| Crystal | Space group | System | lab value | Theory | Remark | Result |
|---|---|---|---|---|---|---|
| Sr₂AlNbO₆ | P4/mmm | - | - | PBE | doubtful | hole eff. mass (directional harmonic avg.) 1.380 m0 |
| Sr2BN2Br | R-3m | -3% biaxial strain in the (0001) plane, other dimensions held | - | revPBE+D3(BJ) | - | energy relative to the unstrained structure 14.95 meV per atom; mean in-plane stress σ∥ (positive = tensile) -3.987 GPa |
| Ti₃Co₃Ge₂Si | P6̄ | - | - | PBEsol | - | cell parameter a 6.040 Å; unit-cell edge length c 3.729 Å; density ρ 6.959 g/cm^3; mean nearest-neighbour distance 2.400 Å; shortest bond length from Si to its first coordination sphere 2.293 Å; maximum distance from Si to its first-shell neighbors 2.561 Å |
| KNbO3 | Amm2 | +0.75% shear strain between [100] and [010] | - | PBEsol | - | energy relative to the unstrained structure 0.206 meV per atom; shear stress 0.683 GPa |
| Na2PtH4 | I4/mmm | - | - | PBE0@PBE | - | calculated band gap Eg 4.0 eV |
| wurtzite GaAs | P63mc | - | GaAs (F-43m): longitudinal speed of sound = 5.24 km/s, transverse speed of sound = 3.35 km/s (300 K), Debye temperature = 344 K (0 K) | PBE+D3 | - | longitudinal wave speed cL in a polycrystal 4.827 km s⁻¹; transverse elastic wave velocity in the polycrystal 2.825 km s⁻¹; θD from the mean sound velocity 326.9 K |
| Zr₂NbMoC₄ | R3m | - | - | PBE | - | mean density of states in a window of roughly ±0.2 eV centred on EF 0.345 states/eV per atom |
| In2ClI | Amm2 | -0.75% uniaxial strain along [010] | - | rev-vdW-DF2 | - | cell parameter a 4.709 Å; b-axis lattice constant 4.643 Å; unit-cell edge length c 12.32 Å; density ρ 4.834 g/cm^3; mean nearest-neighbour distance 3.021 Å; shortest bond length from I to its first coordination sphere 3.193 Å |